Computed values

Ta2NbIr3Al3 in #38 by TM (remark: doubtful: it includes the strain energy of another functional's geometry) => heat of formation -0.64 eV atom⁻¹
Au2ZnSnS4 in #112 by r²SCAN => heat of formation -0.31 eV atom⁻¹
Ba2La2O5 in P21/c by LDA (remark: doubtful: it includes the strain energy of another functional's geometry) => heat of formation -3.30 eV atom⁻¹
KCd2Hg2P3 in #166 by SCAN+rVV10 (remark: doubtful: it includes the strain energy of another functional's geometry) => heat of formation -0.15 eV atom⁻¹
Y5AgIn4 in P4/mmm by BLYP (remark: doubtful: it includes the strain energy of another functional's geometry) => heat of formation -0.42 eV atom⁻¹
Cu6Si in #166 by LDA => heat of formation -0.04 eV atom⁻¹
Hf2Sn in I4/mcm by GGA-PBEsol => heat of formation -0.35 eV atom⁻¹
MgZn6S7 in R3m by TM (remark: doubtful: it includes the strain energy of another functional's geometry) => heat of formation -0.87 eV atom⁻¹
Hf5Zn4Al in P4/mmm by r2SCAN+SOC => heat of formation -0.24 eV atom⁻¹
ZrW2TaC4 in #12 by MACE-MPA-0 (machine-learned potential) => heat of formation -0.35 eV atom⁻¹
RuNiAl2 in #123 by r²SCAN => heat of formation -0.74 eV atom⁻¹
Mn2Pd4InPb in #166 by MACE-MPA-0 (machine-learned potential) => heat of formation -0.30 eV atom⁻¹
La3SnN2 in #139 by revTPSS (remark: doubtful: it includes the strain energy of another functional's geometry) => heat of formation -1.12 eV atom⁻¹
LaZn3Al in I4mm by PET-OMat-S (machine-learned potential) => heat of formation -0.39 eV atom⁻¹
SbSO in I4/mmm by GGA-PBEsol => heat of formation -0.79 eV atom⁻¹
Ir7Al3 in C2/m by MACE-MPA-0 (machine-learned potential) => heat of formation -0.45 eV atom⁻¹
SrNbPSe2 in #123 by MS-PBEl => heat of formation -0.82 eV atom⁻¹
In2BiSb in #115 by RPA@r2SCAN => heat of formation -0.07 eV atom⁻¹
WZr3S4Se2Te2 in #156 by rev-vdW-DF2 => heat of formation -1.00 eV atom⁻¹
Nb3WPt4Si4 in #6 by r²SCAN => heat of formation -0.72 eV atom⁻¹
CuAuBiSn2 in #156 by LDA => heat of formation 0.00 eV atom⁻¹
Ga2B2N3P in #156 by HSE (remark: doubtful: it includes the strain energy of another functional's geometry) => heat of formation -0.42 eV atom⁻¹
Ga2Al2PAs3 in #156 by MACE-MPA-0 (machine-learned potential) => heat of formation -0.44 eV atom⁻¹
EuNiPb3 in I4mm by GGA-PBEsol => heat of formation -0.25 eV atom⁻¹
Fe5CoRh2 in #131 by HSE (remark: doubtful: it includes the strain energy of another functional's geometry) => heat of formation -0.40 eV atom⁻¹
HfPdSb in #189 by HSE (remark: doubtful: it includes the strain energy of another functional's geometry) => heat of formation -0.73 eV atom⁻¹
Ni2PdCuIn2 in P-6m2 by r2SCAN+rVV10 => heat of formation -0.08 eV atom⁻¹
MnIr2Sn4 in #166 by HSE (remark: not the ground state; doubtful: it relaxed to a cell whose proportions differ from the given one's by over 8%) => heat of formation -0.19 eV atom⁻¹
Hf10PdPt in C2/m by PET-OMAD-S (machine-learned potential) => heat of formation -0.27 eV atom⁻¹
Ga6AsBi5 in #21 by GGA-PBEsol => heat of formation 0.01 eV atom⁻¹
Ag2SiSe3 in #9 by r²SCAN => heat of formation -0.31 eV atom⁻¹
HfMoS2Te2 in #156 by RPA@r2SCAN => heat of formation -0.83 eV atom⁻¹